DFT results

Within DFT (PBEsol), the Mn-Au-Al compound Mn4AuAl5 (space group P4/mmm) is found to have a magnetic moment of 0.86 μB/atom.